First-principles data

rhombohedral Ti3NbC2N2 (R-3m) (at p = 9 GPa) was studied in r2SCAN meta-GGA, where its a equals 3.030 Å, its c lattice constant equals 29.71 Å, its D_calc equals 6.084 g/cc, its avg. NN distance rNN equals 2.125 Å, its minimum first-shell distance around Ti equals 2.114 Å and its distance from Ti to its farthest first-shell neighbor equals 2.151 Å.
Within SevenNet-0 (machine-learned potential), rhombohedral AgTlO2 (R-3m) is found to have a ΔHf of -0.5 eV atom⁻¹.
Within r2SCAN meta-GGA, tetragonal Sr2ZrSnO6 (P4/mmm) is found to have a median optical transition energy of 9.196 eV.
Within DFT (PBEsol), Tl2Te (P-3m1) (+4.5% biaxial strain in the (0001) plane) (remark: doubtful: two programs disagree under PBEsol) is found to have an E_strained − E_unstrained of 13.49 meV/atom.
tetragonal K2CaH4 (I4/mmm) was studied in DFT (PBEsol), where its minimum optical phonon frequency ω_min at the Γ point (imaginary modes negative) equals 72.74 1/cm, its average high-frequency dielectric constant equals 3.025, its mean long-wavelength refractive index equals 1.739 and its double refraction (ne − no) equals -0.020.
Within DFT (PBEsol), orthorhombic WN (Pnma) is found to have an average DOS within approximately ±0.4 eV of the Fermi level of 0.394 states/eV per atom.
tetragonal TiCo3 (I4/mmm) was studied in DFT-LDA, where its average DOS within approximately ±0.2 eV of the Fermi level equals 1.473 states/eV per atom, its mean Fermi velocity ⟨vF⟩ equals 1.853 10⁵ m/s and its highest spin moment of any atom equals 0.000 μB.
YBiO4 (I41/amd) (-1.6% biaxial strain in the (001) plane) was studied in DFT (PBEsol), where its theoretical minimum direct band gap equals 0.818 eV.